First-principles data

InO (I4/mmm) | r2SCAN meta-GGA | volumetric mass density: 5.96 g/cm3 | E_coh per atom: 4.17 eV/atom
Y₃CuO₅ (P2₁/m) | r²SCAN+rVV10 | volumetric mass density: 5.01 g/cm3 | decomposition energy ΔEd (compound minus competing phases): 40 meV atom⁻¹ | E_coh per atom: 6.81 eV/atom
La3SbTe3 (R3c) | r²SCAN+rVV10 | volumetric mass density: 6.75 g/cm3 | decomposition energy ΔEd (compound minus competing phases): -16 meV atom⁻¹ | E_coh per atom: 5.06 eV/atom
Ti₂SnO₄ (Pmma) | r²SCAN+U+rVV10 | volumetric mass density: 5.02 g/cm3 | decomposition energy ΔEd (compound minus competing phases): 67 meV atom⁻¹ | density of states at the Fermi level: 0.12 per eV per atom
Cu3FeGa2Rh2O9 (P-6m2) | r²SCAN+U | volumetric mass density: 6.36 g/cm3 | decomposition energy ΔEd (compound minus competing phases): 46 meV atom⁻¹
Mg2Cr5C3 (R-3m) | r2SCAN meta-GGA | volumetric mass density: 4.56 g/cm3 | decomposition energy ΔEd (compound minus competing phases): 87 meV atom⁻¹ | E_coh per atom: 4.29 eV/atom | density of states at the Fermi level: 0.47 per eV per atom
Mg9N2Te6 (Fm-3m) | r²SCAN+rVV10 | volumetric mass density: 3.94 g/cm3 | E_coh per atom: 3.37 eV/atom
YFe₃ (R3̄m) | r2SCAN meta-GGA | volumetric mass density: 6.74 g/cm3 | decomposition energy ΔEd (compound minus competing phases): 28 meV atom⁻¹ | E_coh per atom: 4.52 eV/atom | density of states at the Fermi level: 0.58 per eV per atom
ThFe2B2 (I4/mmm), no spin | r2SCAN meta-GGA | volumetric mass density: 9.37 g/cm3 | E_coh per atom: 5.78 eV/atom | density of states at the Fermi level: 0.583 per eV per atom
Sn₃Ge₅ (P2₁/m) | r2SCAN meta-GGA | volumetric mass density: 5.47 g/cm3 | decomposition energy ΔEd (compound minus competing phases): 39 meV atom⁻¹ | E_coh per atom: 3.61 eV/atom | density of states at the Fermi level: 0.01 per eV per atom
Mg3Ta2N4 (Cm) | r2SCAN meta-GGA | volumetric mass density: 7.86 g/cm3 | decomposition energy ΔEd (compound minus competing phases): 45 meV atom⁻¹ | E_coh per atom: 5.63 eV/atom | density of states at the Fermi level: 0.20 per eV per atom
Cu₂ZnGe₂ (P3m1) | r2SCAN meta-GGA | volumetric mass density: 6.81 g/cm3 | decomposition energy ΔEd (compound minus competing phases): 24 meV atom⁻¹ | density of states at the Fermi level: 0.19 per eV per atom